Calculated properties

- gallium mononitride (GaN), Mn–B complex (Mn_Ga–B_Ga), charge +1, spin 3/2, about C1 symmetry, nucleus: Mn with 4 N at 1.87 to 1.94 Å, part of the defect and with the most spin: DD-PBE0 on HSE06 geometries (remark: not checked against measurements) CQ(⁵⁵Mn) -75.2 MHz